GaS (gallium monosulfide), freestanding sheet by r²SCAN -> calculated direct gap Eg,dir 3.195 eV